{"compound": "silicon (Si)", "system": "C-vacancy complex, net spin 0 μB at charge 0 and 1 μB at charge -1", "method": "r2SCAN", "remark": "the spin is unsure; may be a broken-symmetry spin state; from an extrapolated curve; such barriers missed their lab check, and real ones can be far lower", "classical barrier for hole capture at charge state -1 (configuration-coordinate diagram) [eV]": 0.45}
{"compound": "gas-phase dissociation B(OEt)3 → B(OEt)2 + OEt", "method": "r2SCAN-D4//ωB97X-D3(BJ)", "remark": "not checked against measurements; a structure keeps a stray imaginary mode", "bond cleavage energy at 0 K [eV]": 5.39}
{"compound": "In-Ga-Zn oxide (amorphous, 3:1:1 metal atomic ratio)", "system": "O atom (bonded to 4 In; to 3 In without the defect; 2.57 Å from the defect) at interstitial H (charge -1; as H on metal; nearest metals In at 1.8 Å, Ga at 1.8 Å, In at 3.1 Å, Ga at 3.1 Å and In at 3.4 Å)", "method": "LAK on r2SCAN geometries", "remark": "such values missed their lab check; a learned potential made the glass; usually not the lowest form at this charge", "C_Q(¹⁷O) [MHz]": 3.83}
{"compound": "Al2O3-covered Al0.25Ga0.75N(0001)", "system": "mean line of the regular N atoms inside the Al0.25Ga0.75N in a stack", "method": "r2SCAN ΔSCF on HSE06 geometries", "remark": "one small model of the interface; the glass has partly ordered", "N 1s BE referenced to the Al0.25Ga0.75N VBM (calibrated to a single experimental peak) [eV]": 395.47}
{"compound": "In-Ga-Zn oxide (amorphous, 2:1:2 metal atomic ratio)", "system": "O atom (neighbours Zn at 1.95 Å (which has 4 O), In at 2.09 Å (6 O), In at 2.16 Å (6 O), In at 2.26 Å (6 O)), defect-free, quenched sample 2, 1 eV broadening, energy scale calibrated to ZnO's measured peak", "method": "r2SCAN with a full core hole", "remark": "not checked against measurements; a learned potential made the glass", "oxygen K-edge photoabsorption cross section at peak 1 of 2 [Mb]": 1.04, "O K-edge absorption cross section at the 2nd of 2 peaks [Mb]": 0.90}
{"compound": "clean Si(001)-(2×1) surface with Ge as the topmost atomic layer", "system": "reaction SiHCl3(g) → SiHCl2* + Cl* (dissociative adsorption; the two halves go to the two atoms of one dimer) at whichever two nearby dimer atoms give the lowest path (bare Ge and bare Ge), 2.36 nm² cell", "method": "rev-vdW-DF2//r2SCAN+rVV10", "remark": "not checked against measurements", "precursor-state adsorption energy before reaction (negative = bound) [eV]": -0.39, "E(product) − E(separated reactants) [eV]": -1.47}
{"compound": "a-In-Ga-O (cation ratio In:Ga = 3:1)", "system": "In atom (neighbours O at 2.05, 2.13, 2.13, 2.22 and 2.29 Å; nearest metal Ga at 3.27 Å; 2.25 Å from the defect) at an O vacancy (charge +1; the missing O was bonded to 4 In; nearest metals In at 2.2 Å, In at 2.3 Å, In at 2.3 Å, In at 2.4 Å and In at 3.6 Å)", "method": "LAK on r2SCAN geometries", "remark": "a learned potential made the glass; it may ionize in a larger cell; this form is never the stable one in HSE06", "l = 0 component of the spin population in the atom's PAW augmentation sphere [electrons]": 0.017, "atomic p spin population (PAW sphere) [electrons]": 0.014, "d component of the site-projected spin magnetisation (PAW sphere) [electrons]": 0.007}
{"compound": "tetragonal (P42/nmc) ZrO2 with Sm on 18.8% of the cation sites and compensating vacancies on 4.69% of the O sites", "system": "stress-free, one quasi-random Zr26Sm6O61 cell", "method": "LDA", "remark": "not checked against measurements; the cell is held, and may deform if free; nearer to cubic than to tetragonal", "direction-averaged optical permittivity": 5.36}
{"compound": "the reaction CH3* → CH2* + H* on Co(0001)", "method": "RPBE//rev-vdW-DF2", "ETS − EIS, with the adsorbed reactant as initial state [eV]": 0.77}
{"compound": "gas-phase DEA pathway of LaCl3(OH2) with LaCl3⁻ as the ionic fragment and H2O as the neutral fragment", "method": "PBE0-D3(BJ)//ωB97X-D3(BJ)", "remark": "not checked against measurements", "thermodynamic threshold energy at 0 K [eV]": -0.49}
{"compound": "gas-phase reaction GeCl3I → GeCl2I + Cl", "method": "CCSD(T)//PBE0-D3(BJ)", "bond dissociation enthalpy (BDE) at 298 K [kJ mol⁻¹]": 359.0}
{"compound": "a-HfO2 with an OH site density of 6.7 sites/nm²", "system": "reaction [C4H10O3P]H* + Hf(MeCp)2Me(OMe) → [C4H10O3P]Hf(MeCp)2(OMe)* + CH4 (Hf(MeCp)2Me(OMe) = methoxo(methyl)bis(methylcyclopentadienyl)hafnium) at a full inhibitor layer of butylphosphonic acid (bound by BuPO3H2 + OH* → PC4H10O3* + H2O; 3.3 per nm²), 1.19 nm² cell", "method": "optB88-vdW//r2SCAN+rVV10", "remark": "not checked against measurements; one patch of a glass that a learned potential made; other bonds change too", "energy change of reaction from isolated reactants to adsorbed products [eV]": -1.50, "reaction energy between isolated reactants and isolated products [eV]": -2.18}
{"compound": "the gas-phase dissociative electron attachment e⁻ + SeO2Cl2 → SeO2Cl + Cl⁻", "method": "CCSD(T)//ωB97X-D3(BJ)", "remark": "not checked against measurements", "thermodynamic threshold energy at 0 K [eV]": -1.47}
{"compound": "3-atom Mo cluster on bare NiSi(010), in the setting Pnma, whose b is the shortest axis", "system": "lowest form found, including any reaction with the surface", "method": "r2SCAN+rVV10", "remark": "this method missed its lab check; may include a change of the surface itself; it reacts with the surface, and a lower structure may well be missing; the thin slab distorts; the surface is metastable, as it has a lower form", "energy released per atom when isolated adatoms aggregate into the cluster (positive if exothermic) [eV]": 0.33, "energy per metal atom referenced to the bulk phase of the metal [eV]": 0.39, "binding energy per atom relative to free atoms (positive = bound) [eV]": 5.59}
{"compound": "individual Au adatom on the (100) face of gold", "method": "transition-state theory on RPBE with r2SCAN+rVV10's prefactor", "remark": "the same calculation in r2SCAN+rVV10 missed its lab check on barriers; the prefactor is assumed, and may be tenfold off", "site-exchange rate per path with a top-layer atom, 25 °C [s⁻¹]": 6.8e+08, "site-exchange rate per path with a top-layer atom, 100 °C [s⁻¹]": 3.5e+09, "site-exchange rate per path with a top-layer atom, 250 °C [s⁻¹]": 2.2e+10, "site-exchange rate per path with a top-layer atom, 400 °C [s⁻¹]": 6.3e+10}
{"compound": "amorphous In-Ga-Zn oxide (In:Ga:Zn = 1:3:6)", "system": "O atom (bonded to 4 Zn; 3.34 Å from the defect) at an O vacancy (charge 0; the missing O was bonded to 1 Ga and 3 Zn; nearest metals Ga at 1.6 Å, Zn at 1.6 Å, Zn at 1.9 Å, Zn at 2.5 Å and Zn at 3.3 Å)", "method": "HSE06 on r2SCAN geometries", "remark": "such values missed their lab check; a learned potential made the glass", "C_Q(¹⁷O) [MHz]": -1.02}
{"compound": "amorphous In-Ga-Zn oxide (In:Ga:Zn = 3:1:2)", "system": "O atom (bonded to 2 In and 1 Ga at 1.85 to 2.20 Å), defect-free, quenched sample 1", "method": "LAK on r2SCAN geometries", "remark": "such values missed their lab check; a learned potential made the glass", "C_Q(¹⁷O) [MHz]": 4.02}
{"compound": "β-silicon nitride", "system": "Mn-on-Si substitution, charge -2, spin 5/2, about Cs symmetry, nucleus: Si with 4 N at 1.65 to 1.76 Å, 3.13 Å from the atom with the most spin, mean of 2 alike", "method": "HSE06", "remark": "the isotropic part lacks core polarization", "²⁹Si A-tensor principal component of least magnitude [MHz]": -2.93, "intermediate-magnitude principal value of the ²⁹Si hyperfine tensor [MHz]": -3.34, "silicon-29 hyperfine interaction along the principal axis of strongest coupling [MHz]": -4.57}
{"compound": "a parallel bilayer of SnS2 midway between AbC AbC and AbC BcA stacking", "system": "sites lettered from the bottom, anions in capitals", "method": "HSE06-D3(BJ) on r2SCAN+rVV10 geometries", "remark": "not checked against measurements; sensitive to the layer spacing, which this method didn't relax", "energy difference ΔE from the AbC AbC configuration [meV per unit cell]": 30.07}
{"compound": "neutral Na atom interacting with a neutral Ca atom in vacuum", "system": "lowest electronic state found, relative to the separate atoms", "method": "scalar-relativistic LDA", "remark": "not checked against measurements", "interatomic potential at 0.9 Å [eV]": 85.41, "interatomic potential at 1 Å [eV]": 60.27, "interatomic potential at 1.1 Å [eV]": 42.21, "interatomic potential at 1.2 Å [eV]": 29.25, "interatomic potential at 1.3 Å [eV]": 20.23, "interatomic potential at 1.4 Å [eV]": 14.16}
{"compound": "alpha-quartz silicon dioxide", "system": "pair made of a Ge-on-Si substitution and an Al-on-Si substitution, charge 0, spin 1/2, about C1 symmetry, nucleus: O with 1 Si at 1.59 Å and 1 Al at 1.69 Å, 2.72 Å from the atom with the most spin", "method": "HSE06", "remark": "HSE06, which gave the structure, may spread the hole too far", "principal component of A(¹⁷O) with the smallest absolute value [MHz]": 6.34, "oxygen-17 hyperfine interaction tensor eigenvalue with the middle absolute value [MHz]": 6.70, "¹⁷O HFC principal value Aii (greatest in magnitude) [MHz]": -21.9, "core-polarisation term of the isotropic ¹⁷O HFCC [MHz]": 7.80}
{"compound": "breaking of the Si-O bond in a cluster model of SiO2, Si(OH)3-OSiH3, on reaction with H3PO4 in the aqueous phase", "system": "3 further explicit waters, etchant at 1 mol/L, an alternative to the lowest path found, associative path", "method": "PBE0-D3(BJ)/SMD//B3LYP-D4", "remark": "this method missed its lab check", "maximum Gibbs energy rise from the reactants or any minimum to a later transition state at 25 °C [kJ mol⁻¹]": 81.1}
{"compound": "monoclinic IGZO (InGaZnO4)", "space_group": "P2/m, No. 10", "system": "pair made of a vacancy on the In sublattice and a Hf-on-In substitution, Ga and Zn ordered in rows, charge -1, spin 1/2, on the In site with 6 O at a mean 2.19 Å and the In site with 6 O at a mean 2.19 Å, about C1 symmetry, nucleus: In with 6 O at 2.10 to 2.26 Å, 2.23 Å from the atom with the most spin", "method": "HSE06", "remark": "the isotropic part lacks core polarization", "isotropic part of the ¹¹⁵In hyperfine interaction [MHz]": -78.3, "¹¹⁵In dipolar hyperfine coupling T (A∥ = A_iso + 2T) [MHz]": -2.16}
{"compound": "clean MgO(100) surface", "system": "etch step CH3F(g) → CH3 (on 1 O) + F (on 1 Mg) (CH3F breaking its C-F bond), 1.41 nm² cell", "method": "transition-state theory on HSE06-D3(BJ)//r2SCAN+rVV10", "remark": "not checked against measurements", "log10 reaction rate (s⁻¹ per free site, from gas, 1 Torr, 25 °C)": -33.1, "log10 reaction rate (s⁻¹ per free site, from gas, 1 Torr, 250 °C)": -17.8, "log10 reaction rate (s⁻¹ per free site, from gas, 1 Torr, 600 °C)": -9.4, "log10 of the elementary-step rate constant in s⁻¹ from the adsorbed state at T = 25 °C": -29.2, "log10 of the elementary-step rate constant in s⁻¹ from the adsorbed state at T = 250 °C": -11.5, "log10 of the elementary-step rate constant in s⁻¹ from the adsorbed state at T = 600 °C": -2.1}